formula & symmetry & case & method & remark & result \\
\hline
HgMg2O3 & I4/mmm, tetragonal & - & PET-OMAD-S (machine-learned potential) & - & min. optical phonon freq. at Γ (imag. as negative) -42.72 cm^-1 \\
PdPtS8Sn2 & P-1, triclinic & +3.6% biaxial strain in the (100) plane & PET-MAD-S 1.6+D3(BJ) (machine-learned potential) & - & min. optical phonon freq. at Γ (imag. as negative) 78.49 cm^-1 \\
AlMoO4 & Cmmm, orthorhombic & - & HSE & - & min. optical phonon freq. at Γ (imag. as negative) 158.9 cm^-1 \\
AgAuCu2Sn2 & I4mm, tetragonal & +5.4% shear strain between [110] and [001] & r²SCAN & - & min. optical phonon freq. at Γ (imag. as negative) 45.74 cm^-1 \\
GaTaV & Imma, orthorhombic & +1% biaxial strain in the (100) plane, other dimensions held & HSE & - & min. optical phonon freq. at Γ (imag. as negative) 105.6 cm^-1 \\
ordered Al0.4In0.2Ga0.4As & Cm, monoclinic & +1.2% biaxial strain in the (010) plane & HSE & - & min. optical phonon freq. at Γ (imag. as negative) 58.56 cm^-1 \\
Ba2O6PbZr & Fm-3m, cubic & -0.5% uniaxial strain along [111] & GGA-PBEsol & - & min. optical phonon freq. at Γ (imag. as negative) -105.7 cm^-1; mean clamped-ion dielectric constant 5.208; static refractive index n(0) averaged over directions 2.282; birefringence (n_e − n_o) -0.005 \\
sulfur mononitride (NS) & P2_1/c, monoclinic & at 1.5 GPa & rVV10 & doubtful: a label or description may not fit the structure that was computed & min. optical phonon freq. at Γ (imag. as negative) 105.6 cm^-1 \\
Bi3BrO4 & P4/mmm, tetragonal & - & r²SCAN & - & min. optical phonon freq. at Γ (imag. as negative) 55.11 cm^-1; mean clamped-ion dielectric constant 5.973; static refractive index n(0) averaged over directions 2.444; birefringence (n_e − n_o) -0.171 \\
B3GaO12Sc4 & P-1, triclinic & - & GGA-PBEsol & - & min. optical phonon freq. at Γ (imag. as negative) -235.5 cm^-1; mean clamped-ion dielectric constant 3.951; static refractive index n(0) averaged over directions 1.988 \\
Mg2OS3 & P2_1, monoclinic & - & GGA-PBEsol & - & min. optical phonon freq. at Γ (imag. as negative) 97.58 cm^-1; mean clamped-ion dielectric constant 6.053; static refractive index n(0) averaged over directions 2.460 \\
pyrite-type GeN2 & - & at 15 GPa & r²SCAN & - & min. optical phonon freq. at Γ (imag. as negative) 237.3 cm^-1; mean clamped-ion dielectric constant 6.312; static refractive index n(0) averaged over directions 2.512; birefringence (n_e − n_o) 0.000 \\